First-principles data

α-quartz silica, carbon replacing silicon adjacent to a sodium interstitial, charge 0, spin 1/2, about C1 symmetry, nucleus: Na with 6 O at 2.10 to 2.77 Å, part of the defect, 2.91 Å from the atom with the most spin
functional: PBEsol on HSE06 geometries
²³Na nuclear quadrupole coupling constant: -6.20 MHz
Voronoi spin population of the atom: 0.007 electrons